## cubic BAs (F-43m), Al on B's site, neutral, 1e20 defects/cm³
r2SCAN + T-matrix and Boltzmann transport results
remark: this method missed its lab check
average phonon-defect scattering rate at 1.5 THz due to force-constant changes only: 0.14 ns⁻¹
average phonon-defect scattering rate at 2 THz due to force-constant changes only: 0.49 ns⁻¹
average phonon-defect scattering rate at 3 THz due to force-constant changes only: 3.7 ns⁻¹
average phonon-defect scattering rate at 4 THz due to force-constant changes only: 42 ns⁻¹
average phonon-defect scattering rate at 6 THz due to force-constant changes only: 58 ns⁻¹
average phonon-defect scattering rate at 8 THz due to force-constant changes only: 28 ns⁻¹

## wurtzite aluminum nitride, Ba atom occupying an Al lattice site (BaAl), defects of charge -1 at 1 × 10²⁰ cm⁻³, no scattering by free electrons or holes
PBEsol (partly with r2SCAN force constants) + T-matrix and Boltzmann transport results
remark: the same calculation in r2SCAN missed its lab check on dopants that give free carriers; the defect's scattering is probably a little low; from a small supercell, whose images affect the defect strongly
average phonon-defect scattering rate at 2 THz due to force-constant changes only: 2.5 ns⁻¹
average phonon-defect scattering rate at 3 THz due to force-constant changes only: 28 ns⁻¹
average phonon-defect scattering rate at 4 THz due to force-constant changes only: 260 ns⁻¹
average phonon-defect scattering rate at 6 THz due to force-constant changes only: 160 ns⁻¹
average phonon-defect scattering rate at 8 THz due to force-constant changes only: 120 ns⁻¹
average phonon-defect scattering rate at 12 THz due to force-constant changes only: 66 ns⁻¹